Calculated properties

GGA-PBE gives CaIrO₃ (space group Cmcm) (+1% biaxial strain in the (001) plane) a longest distance from Ca to its first shell of neighbours of 2.534 Å and a strain normal to the (001) plane of -0.557 %. DFT-LDA predicts that CaO₉Sr₂Ti₃ (space group Cmmm) (+1% uniaxial strain along [010]) has a longest distance from Ca to its first shell of neighbours of 2.711 Å and a mean transverse strain of -0.252 %. GGA-PBE gives sibirskite (BCaHO₃) (+1% biaxial strain in the (001) plane) a longest distance from Ca to its first shell of neighbours of 2.439 Å and a strain normal to the (001) plane of -1.201 %. GGA-PBEsol gives CaCd₄Sb₄Ti (space group P2/m) (-1.2% uniaxial strain along [010]) a longest distance from Ca to its first shell of neighbours of 3.841 Å and a mean transverse strain of 0.522 %.